Computed values

formula; symmetry; system; theory; remark; result
CNH2 adsorbed on Ru(10-15); -; -; rev-vdW-DF2; this method missed its lab check; energy of formation from CH4(g), NH3(g) and H2(g) 0.35 eV
O adatom on Al/Rh-terminated RhAl(110); -; -; optB88-vdW//rev-vdW-DF2; the same calculation in rev-vdW-DF2 missed its lab check; formation energy with H2O(g) and H2(g) as reference states -0.73 eV
RuI on Al-terminated RuAl(100); -; -; rev-vdW-DF2; this method missed its lab check; formation energy relative to Ru(s), HI(g) and H2(g) -0.80 eV
CH2CH on Mo(321); -; -; RPBE//rev-vdW-DF2; "the same calculation in rev-vdW-DF2 missed its lab check; some starts fell apart, so it may be short-lived"; formation energy with CH4(g) and H2(g) as reference states 1.82 eV
O_i in a-In-Zn-O (In:Zn = 5:1); -; site of a peroxide dumbbell at defect charge 0, one O lying 1.95 Å from Zn and 2.36 Å from In, its partner 2.12 Å from Zn and 2.15 Å from In, Fermi level at EC, half of one O2 molecule as reference; HSE06 (relaxed in HSE06); "a learned potential made the glass; not checked against measurements, and a related check on crystals missed; one site in one model"; "formation energy in charge state 0 0.46 eV; formation energy in charge state -1 0.61 eV; formation energy in charge state -2 -0.21 eV"
CCN adsorbed on Al-terminated γ-TiAl(110); -; -; RPBE//rev-vdW-DF2; the same calculation in rev-vdW-DF2 missed its lab check; energy of formation from CH4(g), NH3(g) and H2(g) 3.56 eV
Cl_O defect in amorphous InGaZnO4; -; O site with d(O–Ga) = 1.83 Å and d(O–In) = 2.11, 2.18, 2.27 Å in the defect-free cell, εF at CBM, μ = ½E(Cl2) and ½E(O2); HSE06; "a learned potential made the glass; not checked against measurements; one site in one model; a lower form of another sort isn't counted"; formation energy in charge state +1 3.02 eV
fluorine substituting for oxygen in amorphous indium gallium zinc oxide (In:Ga:Zn = 5:1:6); -; O site with O–In bonds of 2.14, 2.20 and 2.21 Å before defect formation, εF at the CBM, μ = ½E(F2) and ½E(O2); r2SCAN; "a learned potential made the glass; not checked against measurements; one site in one model"; formation energy in charge state +1 -1.82 eV
fluorine substituting for oxygen in amorphous indium gallium zinc oxide (In:Ga:Zn = 2:3:1); -; O position with first-shell Ga at 1.86, 1.87 Å and In at 2.30 Å in the undefected host, EF at the CB minimum, (1/2)F2 and (1/2)O2 as energy references; HSE06 (relaxed in HSE06); "a learned potential made the glass; not checked against measurements; one site in one model"; "formation energy in charge state +1 -0.59 eV; formation energy in charge state -1 0.50 eV"
N on O's site in amorphous In-Ga-Zn oxide (In:Ga:Zn = 2:1:3); -; at an O site originally bonded to Zn at 1.94 Å, Zn at 1.97 Å, In at 2.12 Å, In at 2.27 Å, Fermi level at the conduction band minimum, against ½N2 and ½O2; HISS; "a learned potential made the glass; not checked against measurements, and a related check on crystals missed; a single hole may be bound too weakly; one site in one model"; formation energy in charge state 0 5.00 eV
MoBr2 on tetragonal MoSi2(112) with Si termination; -; -; rev-vdW-DF2; this method missed its lab check; formation energy relative to Mo(s), HBr(g) and H2(g) -3.08 eV
Cl_O defect in amorphous Ga2O3; -; O site with O–Ga bonds of 1.79, 1.86 and 1.98 Å before defect formation, εF at the CBM, μ = ½E(Cl2) and ½E(O2); HSE06 (relaxed in HSE06); "a learned potential made the glass; not checked against measurements; one site in one model"; formation energy in charge state +1 3.72 eV
cyclo[CH(SiCl)CHCHCHCH] adsorbed on Si-terminated C54-TiSi2(111); -; -; rev-vdW-DF2; "this method missed its lab check; some starts fell apart, so it may be short-lived"; formation energy ΔEf with respect to gaseous HCl, SiH4, CH4 and H2 4.34 eV
adsorbed NH2NH on Rh(111) with preadsorbed F at 9.9 atoms/nm²; -; surface cell area 1.01 nm²; optB88-vdW//rev-vdW-DF2; the same calculation in rev-vdW-DF2 missed its lab check on clean surfaces; "formation energy with NH3(g) and H2(g) as reference states -0.34 eV; ΔE_ads relative to the clean surface (positive = weaker adsorption) -0.81 eV"
Al(N(CH3)2)I adspecies on (110)-oriented, aluminum-terminated Al3Ti; -; -; RPBE//rev-vdW-DF2; the same calculation in rev-vdW-DF2 missed its lab check; ΔE_form, energy zero set by solid Al and CH4, NH3, HI and H2 gases -0.02 eV
IrHF5 adsorbed on Ir(111); -; -; RPBE//rev-vdW-DF2; "the same calculation in rev-vdW-DF2 missed its lab check; some starts fell apart, so it may be short-lived"; formation energy relative to Ir(s), HF(g) and H2(g) 3.88 eV
CH3N(CH2)CH2CH2N(CH3)CH3 on Si-terminated CoSi2(111); -; -; rev-vdW-DF2; this method missed its lab check; energy of formation from CH4(g), NH3(g) and H2(g) 4.72 eV
F_i in a-In-Zn-O (In:Zn = 1:3); -; fluoride site at q = -1, bond lengths F–Zn 2.00 Å, F–In 2.36 and 2.47 Å, Fermi level at the CBM, relative to ½F2; HSE06 (relaxed in HSE06); "a learned potential made the glass; not checked against measurements; one site in one model"; formation energy in charge state -1 -2.82 eV
TiTaN2; I41/amd; neutral N vacancy, an ordered alloy; optB86b-vdW on r2SCAN geometries; not checked against measurements; formation energy with the chemical potential set by N2 2.46 eV
CH2C(O)CHC(CH2)O surface species on ScSi(010) with Sc and Si in the topmost layer (axis lengths c < a < b); -; -; r2SCAN+rVV10//rev-vdW-DF2; the same calculation in rev-vdW-DF2 missed its lab check; energy of formation from CH4(g), H2O(g) and H2(g) 2.96 eV
an O vacancy near the interface of amorphous HfO2 on amorphous Al2O3; -; 5.1 Å into the amorphous Al2O3 from interface 2, at a site bonded to 3 Al, Fermi level at the VBM of amorphous HfO2, against O2 molecules; r2SCAN; "one site in one model; not converged with the cell's size; not checked against measurements"; defect formation energy in charge state +1 3.94 eV
ZnCl on Cu(111); -; -; RPBE//rev-vdW-DF2; the same calculation in rev-vdW-DF2 missed its lab check; formation energy relative to Zn(s), HCl(g) and H2(g) -1.17 eV
Cl on O's site in amorphous In-Ga-Zn oxide (In:Ga:Zn = 1:3:6); -; at an O site originally bonded to Ga at 1.83 Å, Zn at 1.94 Å, Zn at 1.94 Å, Zn at 2.40 Å, Fermi level at the conduction band minimum, against ½Cl2 and ½O2; HSE06 (relaxed in HSE06); "a learned potential made the glass; not checked against measurements; one site in one model"; formation energy in charge state +1 2.42 eV
Al(dmap)(CH3) adsorbed on Al/Ni-terminated NiAl(110); -; dmap: 1-dimethylamino-2-propoxide; optB88-vdW//rev-vdW-DF2; the same calculation in rev-vdW-DF2 missed its lab check; ΔE_form, energy zero set by solid Al and CH4, H2O, NH3 and H2 gases 1.55 eV
V_O near the SiO2/Si(001) interface; -; 0.2 Å into the Si from interface 2, at a site bonded to 2 Si, Fermi level at the VBM of Si, against O2 molecules; HISS; "one site in one model; not checked against measurements"; "defect formation energy in charge state +2 6.17 eV; defect formation energy in charge state +1 6.11 eV; defect formation energy in charge state 0 5.22 eV"
Si(CH3)2(N(CH3)2) on W(110); -; -; rev-vdW-DF2; this method missed its lab check; formation energy ΔEf with respect to gaseous CH4, NH3, SiH4 and H2 -0.22 eV
CH2NCH on Si-terminated NiSi2(111); -; -; RPBE//rev-vdW-DF2; "the same calculation in rev-vdW-DF2 missed its lab check; the surface itself rearranges"; energy of formation from CH4(g), NH3(g) and H2(g) 3.99 eV
SiH2Cl adsorbed on Ni/Si-terminated NiSi(010) (axes b < a < c); -; -; rev-vdW-DF2; "this method missed its lab check; some starts fell apart, so it may be short-lived"; energy of formation from SiH4(g), HCl(g) and H2(g) -1.79 eV
Si substituting for C close to the interface of SiO2 with the polar 4H-SiC surfaces; -; 3.0 Å into the 4H-SiC from interface 2, the C face, (000-1), of 4H-SiC against SiO2, at a site bonded to 4 Si, Fermi level at the VBM of 4H-SiC, against Si and graphite; HISS; "one site in one model; includes a wider rearrangement of the stack; not checked against measurements"; defect formation energy in charge state +2 2.83 eV
interstitial H near the orthorhombic Hf0.5Zr0.5O2(100)/amorphous SiO2 interface; -; 2.7 Å into the amorphous SiO2 from interface 2, bonded to 1 O at charge +1, bonded to 1 Si + 1 Zr at charge -1, Fermi level at the VBM of orthorhombic Hf0.5Zr0.5O2, against H2 molecules; HISS; "one site in one model; its depth differs with its charge; not checked against measurements"; "defect formation energy in charge state +1 -5.13 eV; defect formation energy in charge state -1 5.28 eV"
Cl_i in a-In-Zn-O (In:Zn = 1:2); -; mean over sites, Fermi level at the conduction band minimum, against ½Cl2; HSE06 (relaxed in HSE06); "a learned potential made the glass; not checked against measurements"; formation energy in charge state -1 -0.58 eV
Al(N(CH3)2)Br adspecies on (110)-oriented, aluminum-terminated Al3Ta; -; -; optB88-vdW//rev-vdW-DF2; the same calculation in rev-vdW-DF2 missed its lab check; ΔE_form, energy zero set by solid Al and HBr, CH4, NH3 and H2 gases -1.41 eV